Calculated properties

[r²SCAN] Ra2CaOsO6 (No. 225): magnetic moment per atom = 0.00 μB/atom
[r2SCAN+rVV10] Y3AlN2 (No. 194): magnetic moment per atom = 0.00 μB/atom
[HSE] Ca2ZrO4 (No. 55): magnetic moment per atom = 0.00 μB/atom
[r2SCAN+rVV10] Pb31VSe32 (No. 221) (remark: the magnetic order is undecided): magnetic moment per atom = 0.05 μB/atom
[r2SCAN+rVV10] chalcopyrite-type LiPN2: magnetic moment per atom = 0.00 μB/atom
[r²SCAN] chromium germanium carbide MAX phase: magnetic moment per atom = 0.00 μB/atom
[r2SCAN+rVV10] La2Ni5B4 (C2/m): magnetic moment per atom = 0.00 μB/atom
[r²SCAN] DyBi3O6 (R-3) (remark: 4f moments left out): magnetic moment per atom = 0.00 μB/atom
[rev-vdW-DF2] LaPSe4 (No. 11): magnetic moment per atom = 0.00 μB/atom
[vdW-DF-cx] YBiTe3 (No. 160): magnetic moment per atom = 0.00 μB/atom
[r²SCAN] Ho5AsS4 (No. 71) (remark: 4f moments left out): magnetic moment per atom = 0.00 μB/atom
[r2SCAN+rVV10] LiInS2 (R-3m): magnetic moment per atom = 0.00 μB/atom